Computed values

According to GGA-PBEsol, a neutral Ag vacancy (Vac_Ag) in BeAgVO₄ (#82) (35-atom supercell) has a total spin magnetic moment of the cell of 1 μB and a largest atomic spin magnetic moment of 0.135 μB. According to LAK, a neutral Yb vacancy in Yb2RuH6 (Fm-3m) (36-atom cell) (remark: 4f moments left out) has a total spin magnetic moment of the cell of 2 μB and a largest atomic spin magnetic moment of 0.445 μB. According to HSEsol, the (101̄1) surface of Pt₂CuIn₄ (#166) (slab thickness = 7.4 Å) has a D(E) averaged from about 0.2 eV below to about 0.2 eV above EF of 0.348 states/eV per atom. According to r2SCAN meta-GGA, Ba substituting for Sr in Sr4SbAs (P4/mmm) (1 in 16) has a lattice parameter a of 5.406 Å, a unit cell dimension c of 7.691 Å, an average bond length at the dopant site (10 nearest neighbors) of 3.650 Å and a relative variation of the volume per atom of 1.145 %. At the HSE06 hybrid DFT level, Hf₅Co₂Pt (#69) (remark: doubtful: it relaxed to a cell whose proportions differ from the given one's by over 8%) shows a D(E) averaged from about 0.4 eV below to about 0.4 eV above EF of 0.697 states/eV per atom. According to r2SCAN meta-GGA, AlGaS₃ (#9) has a bulk modulus B of 34 GPa. At the r2SCAN meta-GGA level, gray antimony (Sb) shows a D(E) averaged from about 0.4 eV below to about 0.4 eV above EF of 0.169 states/eV per atom. At the MACE-MPA-0+D3(BJ) (machine-learned potential) level, Sb₂GeO₅ (#36) shows a bulk modulus B of 59 GPa.